Calculated properties

According to MACE-MPA-0+D3(BJ) (machine-learned potential), a sheet of CaMgP2Se6 (R3) (3 layers) has a cleavage energy of 0.30 J/m2. At the r²SCAN+rVV10 level, a free-standing 2D crystal of Sn4PtS3Se7 (Cm, #8) (2-layer) shows a cleavage energy of 0.31 J/m2. At the rVV10 level, a free-standing 2D crystal of InClBr2 (C2, #5) (2-layer) shows a cleavage energy of 0.24 J/m2. According to rev-vdW-DF2, a free-standing 2D crystal of TlCdFBr2 (P21/m, #11) (1-layer slab) has a cleavage energy of 0.19 J/m2. According to r²SCAN+D3(BJ), a free-standing 2D crystal of NaTaOCl4 (C2/m, #12) (1-layer slab) has a cleavage energy of 0.21 J/m2. According to MACE-MPA-0+D3(BJ) (machine-learned potential), a free-standing 2D crystal of WMoSSe3 (P2/m, #10) (2-layer) has a cleavage energy of 0.51 J/m2. According to r²SCAN+rVV10, a free-standing 2D crystal of Pt2Se3Te (C2/m, #12) (3-layer) has a cleavage energy of 0.43 J/m2. At the r²SCAN+D3(BJ) level, a sheet of Au2BrI (P42cm) (2 layers) shows a cleavage energy of 0.31 J/m2.